First-principles data

YFe4Sn6 intermetallic, (001)-cut slab, ~9 Å thick, indexed on the ordered crystal's axes by HSE06 -> N(E) within ~0.2 eV of EF 0.343 states/eV per atom, spin polarisation in the vicinity of the Fermi level -27.49 %, largest local magnetic moment (spin contribution) 2.865 μ_B
HfTi2Al2, (100) film, about 7 Å thick (on the ordered crystal's own axes) by PBEsol -> N(E) within ~0.2 eV of EF 1.257 states/eV per atom